We ran hybrid DFT (HSE06) on NbMo3 [Immm] (at 8 GPa) (remark: without LO-TO splitting) and found that its highest Γ-point phonon frequency is 292 1/cm.

We ran DFT (r2SCAN) on IrNiCu4 [P4/mmm] and found that its ρ(300 K) is 9.8 μΩ cm.

When Sr4Pt [P2/m] (cell parameters taken from Ba4Pt) is calculated with GAM, the computed band gap is 0.00 eV.

We ran PBEsol on HSE06 bands + SOC on AlBN2 [Pc] (+1% strain applied along the [001] axis) and found that its μn (directional avg., T = 300 K) is 229.2 cm²/(V s), its longitudinal electron mobility (parallel to stress, 300 K) is 302.4 cm²/(V s) and its average electron mobility perpendicular to the stress at room temperature is 192.5 cm²/(V s).

We ran DD-r²SCANH on GaAlB2N4 [R3m] (5 GPa) and found that its computed band gap is 4.66 eV.

When La2TaNb3Ir4 [C222] is calculated with DFT (r2SCAN), the N(E) within ~0.2 eV of EF is 0.621 states/eV per atom.

We ran DFT (r2SCAN) on CrCu4In [F-43m] and found that its volume per atom is 13.7 Å3/atom.

When SrBrI [P4/nmm] is calculated with PET-OMat-S (machine-learned potential), the volume per atom is 35.9 Å3/atom.

When CaHOI [P63mc] (at 1.5 GPa) is calculated with G0W0+BSE, the refractive index at 589 nm including excitonic effects is 2.006.

When MgZr3N [Pm-3m] is calculated with SevenNet-0 (machine-learned potential), the formation enthalpy is -0.79 eV atom⁻¹.

When Si3C [R3m] (5 GPa) is calculated with hybrid DFT (HSE06), the computed band gap is 0.00 eV.

We ran PET-OMat-S (machine-learned potential) on ZnAgVO4 [I-4] and found that its single-crystal elastic constant C44 is 19.42 GPa, its isotropic Poisson ratio (VRH) is 0.329, its vL (polycrystal) is 4.040 km/s, its shear sound speed (polycrystalline) is 2.041 km/s and its θD from the mean sound velocity is 270.9 K.

We ran PET-OMAD-S+D3(BJ) (machine-learned potential) on LuAlWO6 [P312] and found that its volume per atom is 11.3 Å3/atom.

When CdHgZn2S4 [R3m] is calculated with DD-RSH-CAM+SOC, the computed band gap is 2.12 eV.

When RbLiI2 [Cmcm] is calculated with r²SCAN+D3(BJ), the formation enthalpy is -1.75 eV atom⁻¹.

We ran SevenNet-l3i5 (machine-learned potential) on TaNbAsP [Pmm2] (under biaxial strain of -3% in the (001) plane) and found that its strain energy is 29.18 meV/atom and its mean biaxial stress (tension positive) is -9.007 GPa.

We ran B3LYP+SOC on ZrMnCoGe [F-43m] (under biaxial strain of -1.5% in the (001) plane) and found that its computed direct gap Eg,dir is 1.683 eV, its strain energy is 7.082 meV/atom and its mean biaxial stress (tension positive) is -5.537 GPa.

We ran DFT (r2SCAN) on rubidium hexafluorotantalate [Fm-3m] (+2% strain applied along the [111] axis) and found that its average high-frequency dielectric constant is 1.655, its zero-frequency electronic refractive index (directional average) is 1.287 and its Δn (ne − no) is 0.002.

We ran OFR2 on Ba2Al7Ge [P-4m2] and found that its N(E) within ~0.2 eV of EF is 0.218 states/eV per atom.

When Y6Co4NiPd [I4/mmm] (-1.2% strain applied along the [100] axis) is calculated with DFT (r2SCAN), the N(E) within ~0.4 eV of EF is 0.451 states/eV per atom, the spin polarization near EF is 21.62 %, the largest atomic spin magnetic moment is 1.356 μB, the strain energy is 1.067 meV/atom and the longitudinal stress in uniaxial tension (+) or compression (−) is -1.467 GPa.

We ran DFT (r2SCAN) on C54 RuAl2 (under biaxial strain of +1% in the (100) plane) (remark: doubtful: the gap is so narrow that the bands may be crossed or inverted) and found that its computed direct gap Eg,dir is 1.301 eV.

We ran DFT (r2SCAN) on SrAu2Si2 [I4/mmm] and found that its softest optical mode frequency at q = 0 (negative if unstable) is 50.46 1/cm.

When AlGaN2 [R3m] is calculated with PET-MAD-S 1.6 (machine-learned potential), the volume per atom is 10.9 Å3/atom.

We ran EAM (force field) on Zr2Pt [Immm] and found that its volume per atom is 21.0 Å3/atom.

We ran hybrid DFT (HSE06) on MoAu5 [Cmmm] (remark: not the ground state) and found that its volume per atom is 17.7 Å3/atom.

We ran PET-OMat-S (machine-learned potential) on ScAgCuIn [F-43m] (+2% biaxial strain in the (001) plane) and found that its strain energy is 3.011 meV/atom and its mean biaxial stress (tension positive) is 1.389 GPa.

When Sc4In3N7 [R3m] is calculated with DFT (r2SCAN), the formation enthalpy is -1.20 eV atom⁻¹.

When Ba4Bi2O [I4mm] is calculated with mBEEF, the computed direct gap Eg,dir is 0.932 eV.

When Zr4O [Pm-3m] is calculated with hybrid DFT (HSE06), the N(E) within ~0.2 eV of EF is 0.568 states/eV per atom.

We ran MVS on Sr6SiGeO2 [Imm2] (1 GPa) and found that its computed direct gap Eg,dir is 0.659 eV.

When Sc2Ga3N5 [Imm2] (cell parameters taken from Sc2Al3N5) is calculated with HSE06+BSE, the electron–hole binding energy of the lowest direct excitonic state is 0.268 eV and the refractive index at 589 nm including excitonic effects is 2.480.

When Al6PAs5 [C222] (under biaxial strain of +1.5% in the (001) plane) is calculated with DFT (PBEsol) (remark: without LO-TO splitting), the highest Γ-point phonon frequency is 409 1/cm.